Ba₇Al₁₃ [P3̄m1], Hg(Al) (11-fold site), on 1 of 26 sublattice sites by optPBE-vdW (remark: doubtful: it includes the strain energy of another functional's geometry) → substitutional energy 0.05 eV
Mg₃V₂O₈ [Cmce], W(Mg) (site 1 of 2), on 1 of 6 sublattice sites by HSE06 (remark: doubtful: differences from other cells or methods may come from unequal k-meshes, smearings or other settings) → maximum local spin moment 0.966 Bohr magnetons
pyrochlore-type La₂Zr₂O₇, Gd(La), on 1 of 8 sublattice sites by PBEsol → total spin magnetic moment of the cell 7 Bohr magnetons, maximum local spin moment 6.766 Bohr magnetons
V₄ZnAlC₂ [P6̄m2] by r2SCAN+D3(BJ) → density of states within about 0.2 eV of the Fermi energy 0.599 states/eV per atom